First-principles data

RPBE predicts that a (0001)-oriented Cu2Se surface (space group P-3m1) (slab: large) has a RPBE adsorption energy of H of 0.90 eV, an energy of adsorption of CO (GGA-RPBE) of -0.53 eV and a difference in adsorption energy (H minus CO) calculated with the RPBE functional of 1.43 eV.
RPBE predicts that the (0001) surface of Ca3Si8H (space group R-3m) has a RPBE adsorption energy of H of 0.15 eV, an energy of adsorption of OH (GGA-RPBE) of -1.07 eV and a difference in adsorption energy (H minus OH) calculated with the RPBE functional of 1.21 eV.